[r²SCAN shifted to the HSE06 gap] Cu2KLiSe2 [P-3m1, trigonal]: theoretical energy difference ΔE (absorption onset minus band gap) = 0.02 eV, photon energy at which the direct absorption coefficient reaches 10 μm⁻¹ = 2.29 eV, 589 nm absorption coefficient due to k-conserving transitions = 4.7 per μm, ideal PCE at 0.5 μm absorber thickness (direct transitions only) = 31.0 %
[HSE] H4I2MgS2 [Cmm2, orthorhombic]: theoretical direct gap Eg^dir = 4.76 eV, theoretical band-gap energy (incl. SOC) = 4.55 eV, theoretical minimum direct band gap with spin-orbit coupling = 4.57 eV
[r²SCAN+rVV10] WMoTe4 [P-6m2]: splitting of the top two valence bands = 0.10 eV
[r²SCAN] PSc4Se2Si [P2/m, monoclinic]: Fermi-level density of states = 0.26 per eV per atom